{"compound": "AgLaY", "space_group": "Cmcm, #63", "system": "at the lattice parameters of MgLaY", "method": "DFT (r2SCAN)", "resistivity ρ at 300 K [uOhm cm]": 117}
{"compound": "TaRu2", "space_group": "Cmmm", "method": "DFT (r2SCAN)", "remark": "without LO-TO splitting", "highest optical phonon frequency at Γ [cm^-1]": 224}